DFT results

formula & case & functional & remark & onset of the O K-edge absorption (where the cross-section reaches 0.25 Mb) [eV] & centroid of the O K-edge absorption (over 528 to 548 eV) [eV] & peak energy of the O K-edge absorption (1st of 3 peaks) [eV] & peak energy of the O K-edge absorption (2nd of 3 peaks) [eV] & peak energy of the O K-edge absorption (3rd of 3 peaks) [eV] \\
\hline
amorphous phase of InGaZnO$_4$ (3 K/ps quench) & O atom (neighbours Ga at 1.86 Å (which has 4 O), Ga at 1.89 Å (4 O), In at 2.17 Å (4 O); 2.4 Å from the defect) at an O vacancy (charge 0; the missing O was bonded to 2 In and 1 Ga; nearest metals In at 1.4 Å, In at 2.3 Å, Ga at 2.4 Å, In at 3.1 Å and Zn at 3.2 Å), broadened by 1 eV, energy scale aligned to the experimental peak of ZnO & r2SCAN with half a core hole & such values missed their lab check; a learned potential made the glass & 531.64 & 538.92 & 535.7 & 538.9 & 545.1 \\